Calculated properties

r²SCAN run on Ba-Pd-Pt-Ga compound Ba2PdPtGa6 [#166] finished: CIELAB lightness = 82, a* value = 4, CIELAB b* = 0.00, C* = 4
r²SCAN run on W-Rh-Zn compound WRh5Zn4 [#123] finished: CIELAB lightness = 79, a* value = 2, CIELAB b* = 2, C* = 3
r²SCAN run on NiCu3 [P63/mmc] finished: CIELAB lightness = 83, a* value = 0.00, CIELAB b* = 2, C* = 2
r²SCAN run on La4O3N [Pm-3m] finished: CIELAB lightness = 73, a* value = 13, CIELAB b* = 55, C* = 56
r²SCAN run on lanthanum scandium silicide LaScSi3 [#63] finished: CIELAB lightness = 78, a* value = 0.00, CIELAB b* = 11, C* = 11
r²SCAN run on CaCu2Ga3 [P6/mmm] finished: CIELAB lightness = 81, a* value = 9, CIELAB b* = 4, C* = 10
r²SCAN run on Hf6ON2 [#162] finished: CIELAB lightness = 72, a* value = -2, CIELAB b* = 4, C* = 5
r²SCAN run on BaCu2GaAl2 [Cmcm] finished: CIELAB lightness = 81, a* value = 1, CIELAB b* = 0.00, C* = 1